WC(11-20)/SnO2(101) junction, fit 2 by r²SCAN+rVV10 → shortest distance across 1.95 Å, interface dipole -1.22 eV